Simulation summary

| Compound | Space group | Method | Result |
|---|---|---|---|
| CsNbB2O6 | #31 | r2SCAN | calculated least direct gap 4.00 eV |
| CdGeN2 | Pna21 | HSE06 | calculated least direct gap 2.27 eV; calculated band gap with spin-orbit coupling 2.26 eV |
| Cu3Nb7O19 | P63/m | HSE06 | calculated least direct gap 1.89 eV; calculated band gap with spin-orbit coupling 1.71 eV |
| Sr2La2O5 (strontium lanthanum oxide) | #64 | HSE06 | calculated least direct gap 4.95 eV; density 6.20 g/cm³; energy above competing phases 84 meV/atom |
| K2TeO3 | P-3 | r²SCANh | calculated least direct gap 4.89 eV; calculated band gap with spin-orbit coupling 4.66 eV; density 3.51 g/cm³; energy above competing phases -103 meV/atom |
| Li9NS3 | #221 | HSE06+D3 | calculated least direct gap 3.49 eV; density 1.91 g/cm³; energy above competing phases 0 meV/atom |
| petedunnite (CaZnSi2O6) | - | HSE06 | calculated least direct gap 6.36 eV |
| CoPtF6 (cobalt platinum fluoride) | #148 | HSE06 | calculated least direct gap 3.30 eV |